Simulation summary

Q: What does DFT-PBEsol give for Pb$_{3}$Sn$_{2}$Se$_{4}$Te (space group R3m)?
A: The formation enthalpy is -0.46 eV/atom.

Task: estimate the DFT-r2SCAN result for ordered Hg$_{0.75}$Mg$_{0.25}$S$_{0.5}$Se$_{0.5}$ (space group Cmm2).
Answer: formation enthalpy -0.56 eV/atom

Q: What does DFT-HSE06 give for W$_{2}$C (space group I4/mcm)?
A: The formation enthalpy is 0.41 eV/atom.
Experiment gives W2C (hexagonal) a formation enthalpy of -26.4 kJ/mol (298 K).

Q: What does optB86b-vdW give for Li2RaSiS4 (space group I-42m)?
A: The formation enthalpy is -1.51 eV/atom.

Task: estimate the optPBE-vdW result for Pb$_{8}$Si$_{7}$C (space group R3m) (remark: doubtful: it includes the strain energy of another functional's geometry).
Answer: formation enthalpy 0.62 eV/atom

Q: What does r²SCAN-L give for Cs5HBr4 (space group C2/m)?
A: The formation enthalpy is -1.67 eV/atom.

Task: estimate the MS-PBEl result for Au$_{3}$Ag (space group Cmmm) (remark: doubtful: it includes the strain energy of another functional's geometry).
Answer: formation enthalpy -0.04 eV/atom

Q: What does AM05 give for ZrAgGa (space group C2/m) (remark: doubtful: it includes the strain energy of another functional's geometry)?
A: The formation enthalpy is -0.36 eV/atom.

Q: What does DFT-HSE06 give for Hf$_{2}$TiCN$_{2}$ (space group I4/mmm) (remark: doubtful: it includes the strain energy of another functional's geometry)?
A: The formation enthalpy is -1.58 eV/atom.

Task: estimate the PET-OMAD-S (machine-learned potential) result for Y$_{2}$Ir$_{2}$In (space group Immm).
Answer: formation enthalpy -0.75 eV/atom

Task: estimate the DFT-HSE06 result for HfMo$_{4}$Se$_{9}$Te (space group P3m1) (remark: doubtful: it includes the strain energy of another functional's geometry).
Answer: formation enthalpy -0.51 eV/atom

Q: What does r²SCAN+rVV10 give for Ti$_{3}$RePt$_{2}$ (space group P4/mmm)?
A: The formation enthalpy is -0.82 eV/atom.

Task: estimate the r²SCAN+rVV10 result for ordered Zr$_{2}$Sn$_{0.75}$Ge$_{0.25}$ (space group P422).
Answer: formation enthalpy -0.61 eV/atom

Task: estimate the MS2 result for LiAlTe$_{2}$ (space group I$\bar{4}$2d) (remark: doubtful: it includes the strain energy of another functional's geometry).
Answer: formation enthalpy -0.78 eV/atom

Q: What does DFT-HSE06 give for InGa$_{2}$BP$_{3}$Sb (space group Amm2)?
A: The formation enthalpy is -0.22 eV/atom.

Task: estimate the DFT-HSE06 result for Mg$_{3}$Zn$_{2}$HgS$_{6}$ (space group P3m1).
Answer: formation enthalpy -1.14 eV/atom